1. cubic diamond (C), substitutional Se atom (SeC), energetically preferred configuration in each charge state: HSE06 transition level above valence band (+1/0) 3.88 eV, pressure coefficient of the transition level's height above the valence band (+1/0) 6 meV/GPa, pressure coefficient of the transition level's depth below the conduction band (+1/0) 0 meV/GPa
2. an extra Cu atom in amorphous SiBCN with 8% H, mean over cells' lowest sites: HSE06 on r2SCAN geometries (remark: not checked against measurements; the glass is a bond-switching model; the guest binds to a flaw of the glass in some cells; a charge between them is left out, as it didn't stay on the guest) transition level above valence band (+1/-1) 1.59 eV
3. an adatom of Zr on free-standing monolayer 1T-ZrSe2: r2SCAN+rVV10 (remark: such values missed their lab check) transition level above valence band (+2/+1) 0.23 eV, transition level below conduction band (+2/+1) 0.62 eV, transition level relative to the vacuum level (+2/+1) -5.76 eV, transition level above valence band (+1/0) 0.51 eV, transition level below conduction band (+1/0) 0.33 eV, transition level relative to the vacuum level (+1/0) -5.48 eV
4. vacancy of W in free-standing monolayer WS2 (2H) under 2% biaxial compression: r2SCAN+rVV10 (remark: such values missed their lab check) transition level above valence band (-1/-2) 2.21 eV, transition level below conduction band (-1/-2) -0.10 eV, transition level relative to the vacuum level (-1/-2) -3.66 eV
5. h-BN (P6_3/mmc), As dopant on a N site (AsN): G₀W₀@r2SCAN + r2SCAN+rVV10 relaxation energies (remark: may be too deep; the host's gap may be too narrow; not converged with the cell's size; not checked against measurements) transition level above valence band (0/-1) 5.46 eV
6. Ge, substitutional Fe atom (FeGe): HSE06 (remark: an unsure finite-size correction; spin-orbit coupling matters here, and is left out; may be too deep; less sure for a partly filled d or f shell; this method missed its lab check) transition level above valence band (0/-1) 0.23 eV, transition level below conduction band (0/-1) 0.53 eV; vs experiment: Ge (Fd-3m): defect level above the valence band 0.34 eV (for Fe, acceptor, lower of two levels), defect level below the conduction band 0.27 eV (for Fe, acceptor)
7. bixbyite In2O3 (Ia-3), interstitial F: DD-RSH-CAM (remark: a lower state may be missing; the host's gap may be too wide; this method missed its lab check) transition level above valence band (0/-1) 1.95 eV, transition level below conduction band (0/-1) 1.72 eV
8. C substituting for Cl in free-standing monolayer BiOCl: HSE06 (remark: the same atoms are lower as another defect; one charge is never the lowest in HSE06 (negative U); such values missed their lab check) transition level above valence band (0/-1) 2.59 eV, transition level below conduction band (0/-1) 1.18 eV, transition level relative to the vacuum level (0/-1) -5.59 eV
9. bixbyite Y2O3, Au interstitial (Au_i): G₀W₀@r2SCAN + r2SCAN relaxation energies (remark: a lower state may be missing; spin-orbit coupling matters here, and is left out; less sure for a partly filled d or f shell; the carriers may be the host's own; an unsure finite-size correction; a charge may not be stable; the host's gap may be too narrow; not converged with the cell's size; not checked against measurements) transition level above valence band (+4/+3) 0.09 eV
10. Si substituting for W in free-standing monolayer WSi2N4: r2SCAN+rVV10 (remark: such values missed their lab check) transition level above valence band (-1/-2) 1.80 eV, transition level below conduction band (-1/-2) 0.44 eV, transition level relative to the vacuum level (-1/-2) -3.42 eV
11. C_Se in free-standing monolayer 2H-WSe2 under 2% biaxial compressive strain: r2SCAN+rVV10 + spin-orbit coupling (remark: such values missed their lab check) transition level above valence band (0/-1) 0.79 eV, transition level below conduction band (0/-1) 0.63 eV, transition level relative to the vacuum level (0/-1) -4.24 eV, transition level above valence band (-1/-2) 1.95 eV, transition level below conduction band (-1/-2) -0.53 eV, transition level relative to the vacuum level (-1/-2) -3.08 eV
12. monoclinic ZrO2 (P21/c), Ge on Zr's site next to interstitial F, in its lowest form at each charge: DD-r2SCAN (remark: not checked against measurements) transition level above valence band (-1/-3) 4.46 eV, pressure coefficient of the transition level's height above the valence band (-1/-3) 66 meV/GPa, pressure coefficient of the transition level's depth below the conduction band (-1/-3) -64 meV/GPa
13. ScAl7N8 (Cm), Cr on Al's site, an ordered alloy, on the 2a site with 4 N neighbours at a mean 1.91 Å: r2SCAN with HSE06 band edges (remark: less sure for a partly filled d or f shell; the host's gap may be too narrow; this method missed its lab check) transition level above valence band (-1/-2) 4.72 eV, transition level below conduction band (-1/-2) 0.63 eV
14. B3 AlP, N interstitial (N_i): HSE06 (remark: a lower state may be missing; a charge may not be stable; this method missed its lab check) transition level above valence band (+2/+1) 0.25 eV, transition level below conduction band (+2/+1) 2.04 eV, transition level above valence band (+1/0) 0.46 eV, transition level below conduction band (+1/0) 1.82 eV
15. rhombohedral AlF3, Co dopant on an Al site (CoAl): DD-RSH-CAM (remark: less sure for a partly filled d or f shell; the host's gap may be too wide; this method missed its lab check) transition level above valence band (0/-1) 8.42 eV, transition level below conduction band (0/-1) 7.10 eV
16. interstitial Ru atom in sp²-bonded a-BN, ground-state site in each structural model, averaged over models: PBEsol on r2SCAN geometries (remark: not checked against measurements; the glass is a bond-switching model; inside a band) transition level above valence band (+2/+1) -0.18 eV